{"formula": "C54-titanium disilicide", "case": "(010) facet, 6.2 Å film", "xc": "AM05", "remark": "doubtful: it includes the strain energy of another functional's geometry", "surface energy per unit area [J m⁻²]": 2.2}
{"formula": "HfTiO4", "sg": "P-421m", "case": "(100) surface, 4.7 Å film", "xc": "LDA", "surface energy per unit area [J m⁻²]": 1.3}
{"formula": "orthorhombic strontium hafnate", "sg": "Pnma", "case": "(100) facet, 5.8 Å film", "xc": "LDA", "remark": "doubtful: it includes the strain energy of another functional's geometry", "surface energy per unit area [J m⁻²]": 1.5}
{"formula": "Mg2ZnPd", "sg": "Fm-3m", "case": "(110) surface, 11.4 Å film", "xc": "rev-vdW-DF2", "remark": "doubtful: it includes the strain energy of another functional's geometry", "surface energy per unit area [J m⁻²]": 1.0}